DFT results

An O atom (of a hydroxyl; neighbours Ga at 1.93 Å (which has 4 O), In at 2.36 Å (6 O), Zn at 2.44 Å (5 O); H at 0.967 Å; 0.97 Å from the defect) at interstitial H (charge +1; as a hydroxyl; nearest metals Ga at 2.5 Å, Zn at 2.7 Å, In at 2.9 Å, Ga at 3.0 Å and In at 3.0 Å) in amorphous InGaZnO4 of low density (5.24 g/cm³) was studied in HSE06 ΔSCF on r²SCAN geometries (remark: a learned potential made the glass; without the cell's charged background, about 0.2 eV higher per unit of positive charge), where its O 1s XPS binding energy shift vs. the mean over O atoms in the defect-free film equals 2.05 eV.